First-principles data

Ga2 O5 Pb1 in P2_1/c, #14, wavelength: 355, thickness: 2000, diameter: 80, bias: 5, gap: HSE06, bands: semilocal | HSE06, with r2SCAN's spin-orbit correction | calculated band gap energy E_g of the photodiode material 2.29 eV
Co3 S4 Zn1 in I-42m, #121, temperature: 300 | r²SCAN | proportion of heat-carrying phonon scattering due to four-phonon interactions in an r2SCAN BTE calculation at 300 K 17.2 % | phonon mean free path at 50% cumulative lattice thermal conductivity at 300 K (BTE, r2SCAN) 422.5 nm
Hf2BeB3 in Fmmm | r²SCAN | magnetic moment 0.00 μB/atom
Ba1 F1 Fe1 K1 O5 W1 in C2, #5 | r2SCAN+U | average volume per atom 13.6 Å^3/atom
Fe4 O9 W1 in P-1, #2 | r2SCAN+U | lowest zone-centre optical mode frequency -89 cm^-1
KMg4(PO4)3 in Pnnm | r²SCAN | calculated band gap 5.89 eV
Cr3 F10 H1 Li13 Mn2 Si10 in P4/mmm, #123 | r²SCAN | crystallographic density D_x 3.54 g/cm³ | energy relative to competing phases 43 meV per atom | cohesive energy 4.17 eV/atom
ordered ZnHf0.5Ti0.5N2 in Cc, #9, (101) slab | GGA-PBEsol (remark: may be polar) | surface energy σ 1.21 J m-2
H4 N1 O3 W1 in P-4m2, #115 | r²SCAN | crystallographic density D_x 6.68 g/cm³ | energy relative to competing phases 48 meV per atom | cohesive energy 4.58 eV/atom | density of states at the Fermi level 0.11 per eV per atom
Ga3 La2 O10 Pd11 Th4 in Cmcm, #63, gap: HSE06 | r2SCAN, with independent particles | film thickness required to reach an optical density of 3 at 193 nm 94 nm | film refractive index at 193 nm 2.17 | k (film, λ = 193 nm) 1.11
HgGaAlSiAs4 in P-421m | HSE | calculated band gap 1.47 eV
Hf6 O1 in P-31c, #163 | r²SCAN | calculated band gap 0.00 eV